Computed values

Task: estimate the DFT-r2SCAN result for ScPtAg₂ in I4/mmm.
Answer: CIELAB lightness 76, a* 2, color parameter b* 0.00 and C* (CIELAB color) 2

Task: estimate the DFT-r2SCAN result for MoNiB in Pnma.
Answer: average net Bader charge per Mo atom 0.90 e, average net Bader charge per Ni atom -0.17 e and average net Bader charge per B atom -0.73 e

Q: What does DFT-HSE06 give for Rb₂VTeSe₂ in C2/m?
A: The theoretical minimum direct band gap is 1.97 eV and the theoretical E_gap with SO coupling is 1.89 eV.

Task: estimate the r2SCAN+rVV10 result for K₃CrPu₃S₈ in R-3m.
Answer: mean atomic volume 26.6 Å³/atom

Task: estimate the r2SCAN+rVV10 result for Zn₄(P₂Se₆)₃ in C2/m.
Answer: average net Bader charge per Zn atom 0.79 e, average net Bader charge per P atom 0.48 e and average net Bader charge per Se atom -0.34 e

Task: estimate the r2SCAN+rVV10 result for FeTaTe4 in C2/m.
Answer: heat of formation -0.25 eV/atom

Q: What does DFT-r2SCAN give for V4Ru5Pd in P4/mmm?
A: The average interband ε₂ between 800 and 2500 nm is 59.

Q: What does r2SCAN+rVV10 give for H₅BNCl in Cmc2₁?
A: The ΔE(VB1–VB2) is 0.45 eV.

Task: estimate the DFT-r2SCAN result for KPtGe₂ in Cmcm.
Answer: closest Pt–Ge contact distance 2.55 Å and closest K–Pt contact distance 3.39 Å

Q: What does DFT-r2SCAN give for Ce₄TiO₄S₄ in C2/m?
A: The theoretical width of the forbidden gap in the insulating spin sub-band is 2.00 eV.

Q: What does DFT-r2SCAN give for Rb₂LiPO₄ in Cmc2₁?
A: The effective hole mass parallel to a is 2.4 mₑ and the c-axis hole effective mass is 10 mₑ.

Q: What does DFT-r2SCAN give for AgRuF₅ in C2/c?
A: The largest local spin moment inside an integration sphere is 1.13 μ_B, the avg. spin splitting (VBM − 1 eV to VBM) is 0.026 eV, the average spin splitting in the lowest 1 eV of unoccupied states is 0.008 eV and the altermagnetic stabilisation energy, min E_other − min EAM is 0.1 meV per magnetic atom.

Q: What does DFT-r2SCAN give for MoRh6Pt2 in C2/m?
A: The heat of formation is -0.15 eV/atom.

Q: What does DFT-r2SCAN give for PdCu₂Ag in Cmmm?
A: The maximum ρλ over the transport axes is 11.8 ×10⁻¹⁶ Ω m².

Task: estimate the DFT-r2SCAN result for MgPd₂Ga₄ in P4₂/mnm.
Answer: heat of formation -0.42 eV/atom

Q: What does DFT-r2SCAN give for CaAg₈Bi₃ in P3m1?
A: The average Bader volume per Ca atom is 14.4 Å3, the average Bader volume per Ag atom is 20.0 Å3 and the average Bader volume per Bi atom is 28.7 Å3.

Q: What does DFT-r2SCAN give for Ba₃Zn₂In₉ in Immm?
A: The heat of formation is -0.42 eV/atom.

Task: estimate the DFT-r2SCAN result for Bi2CdO4 in I41/amd.
Answer: theoretical minimum direct band gap 3.33 eV and theoretical E_gap with SO coupling 3.24 eV

Task: estimate the r2SCAN+rVV10 result for C10H28Cl4P4Si in P-1.
Answer: electron DOS mass mde 2.6 mₑ, effective conduction band density of states (300 K) 1.1e+20 cm⁻³, energy offset of the second conduction band from the first 1.11 eV, hole effective mass 17 mₑ, DOS effective mass m*_DOS (holes) 12 mₑ and effective density of states at the valence band edge at 300 K 1e+21 cm⁻³

Q: What does r2SCAN shifted to the HSE06 gap give for Hf2ON2 in P1?
A: The refractive index at 589 nm at 17° to the c axis is 2.57, the n (λ = 589 nm, E at 36° to b) is 2.57 and the 589 nm refractive index along an indicatrix axis inclined at 52° to a is 2.60.

Task: estimate the r2SCAN+rVV10 result for C14H8N6O4Pb in P21212.
Answer: B/G ratio 3.12, longitudinal sound velocity 4.00 km s⁻¹, transverse speed of sound 1.90 km s⁻¹, average speed of sound 2.13 km s⁻¹, characteristic Debye temperature Θ 297 K and κ_min 0.95 W/(m K)

Q: What does r2SCAN+rVV10 give for CaAl4Te7 in Pmn21?
A: The average Bader volume per Ca atom is 17.7 Å3, the average Bader volume per Al atom is 8.4 Å3 and the average Bader volume per Te atom is 50.2 Å3.

Q: What does r2SCAN+rVV10 give for SrCdGeCl₆ in P4₂nm?
A: The me* is 0.85 mₑ.

Task: estimate the r2SCAN+rVV10 result for NpSe₃ in P2₁/m.
Answer: number of electrons in occupied 6d states per Np atom 2.4, number of electrons in occupied 5f states per Np atom 4.0, mean energy of the filled neptunium 5f states measured from the Fermi level -1.59 eV, number of electrons in occupied 4p states per Se atom 4.2 and mean energy of the filled selenium 4p states measured from the Fermi level -3.10 eV

Q: What does r2SCAN+U give for CaBiCoO5 in P21/c?
A: The main component Vzz of the EFG tensor at Ca is 3.91 ×10²¹ V/m², the Ca-site field-gradient asymmetry parameter is 0.99, the magnitude of the Ca quadrupole coupling constant is 3.86 MHz, the highest NQR transition frequency for Ca is 0.740 MHz, the main component Vzz of the EFG tensor at Bi is 22.9 ×10²¹ V/m² and the Bi-site field-gradient asymmetry parameter is 0.87.

Task: estimate the DFT-r2SCAN result for CuZn in C2/m.
Answer: number of electrons in occupied 3d states per Cu atom 9.8, mean energy of the filled copper 3d states measured from the Fermi level -3.34 eV, number of electrons in occupied 3d states per Zn atom 10 and mean energy of the filled zinc 3d states measured from the Fermi level -7.80 eV

Q: What does r2SCAN+U give for ZnNiGaO₄ in C2/c?
A: The electron DOS mass mde is 1.6 mₑ, the effective conduction band density of states (300 K) is 5.1e+19 cm⁻³, the CB1–CB2 separation within the CBM spin channel is 1.55 eV, the hole effective mass is 1.8 mₑ, the DOS effective mass m*_DOS (holes) is 2.0 mₑ and the effective density of states at the valence band edge at 300 K is 6.9e+19 cm⁻³.

Q: What does r2SCAN+rVV10 give for Li6SnI8 in Fm-3m?
A: The theoretical E_gap is 2.68 eV.

Task: estimate the DFT-r2SCAN result for Sc₂Ni₃Ru in P6₃/mmc.
Answer: hyperbolic bandwidth 0.00 eV and average interband ε₂ between 800 and 2500 nm 50

Task: estimate the DFT-r2SCAN result for Nb₅Sn in Cmmm.
Answer: ε1 at 633 nm -3.7 and imaginary part of the dielectric function at 633 nm 26

Task: estimate the DFT-r2SCAN result for YAgInSn in Pmmm.
Answer: DOS at EF with SOC 0.31 per eV per atom

Q: What does DFT-r2SCAN give for La₂Pt₄Ge₃As in P-4m2?
A: The number of electrons in occupied 5d states per La atom is 2.1, the mean energy of the filled lanthanum 5d states measured from the Fermi level is -2.91 eV, the number of electrons in occupied 4f states per La atom is 0.2, the mean energy of the filled lanthanum 4f states measured from the Fermi level is -2.18 eV, the number of electrons in occupied 5d states per Pt atom is 8.9 and the mean energy of the filled platinum 5d states measured from the Fermi level is -3.87 eV.